First-principles data

Si_{Ga} in indium gallium zinc oxide (space group R3m) (ordered model, q = +1, n_def = 1×10²⁰ cm⁻³, without phonon-carrier scattering) was studied in HSE06 (partly with r2SCAN force constants) + T-matrix and Boltzmann transport (remark: the same calculation in r2SCAN missed its lab check on dopants that give free carriers; the real, disordered material conducts heat much less well), where its mean phonon-defect scattering rate from the mass change alone (1.5 THz) equals 0.17 ns⁻¹ and its mean phonon-defect scattering rate from the mass change alone (4 THz) equals 2.4 ns⁻¹.
Within HSE06 (partly with r2SCAN force constants) + T-matrix and Boltzmann transport, Br_{C} in 3C-silicon carbide (space group F-43m) (charge state +1, free-carrier scattering neglected, defect concentration 1 × 10²⁰ cm⁻³) (remark: the same calculation in r2SCAN missed its lab check on dopants that give free carriers; from a small supercell, whose images affect the defect strongly) is found to have a mean phonon-defect scattering rate from the mass change alone (2 THz) of 0.45 ns⁻¹, a mean phonon-defect scattering rate from the mass change alone (3 THz) of 3.1 ns⁻¹, a mean phonon-defect scattering rate from the mass change alone (4 THz) of 16 ns⁻¹, a mean phonon-defect scattering rate from the mass change alone (6 THz) of 250 ns⁻¹, a mean phonon-defect scattering rate from the mass change alone (8 THz) of 110 ns⁻¹ and a mean phonon-defect scattering rate from the mass change alone (12 THz) of 61 ns⁻¹.